[r2SCAN meta-GGA] ZrHfSi2 in P21/m (remark: doubtful: it includes the strain energy of another functional's geometry): energy of formation = -0.91 eV per atom
[SevenNet-0 (machine-learned potential)] Li2AgF6 in P42/mnm: energy of formation = -1.76 eV per atom
[PET-OMat-S (machine-learned potential)] B3PAsSb in Cm: energy of formation = 0.04 eV per atom
[DFT (PBE)] Ti4Co3Ni5Sn4 in P-43m: energy of formation = -0.38 eV per atom